Simulation summary

ωB97M-V/SMD//B3LYP-D4 with no outer waters run on C₅H₁₁NO₂S in aqueous solution, singlet, protonated at amine N; ligand, in any protonation state: L-methioninate finished: net atomic charge of the most negative donor atom from IAO population analysis = -0.76 e, net atomic charge of the most positive H from IAO population analysis = 0.384 e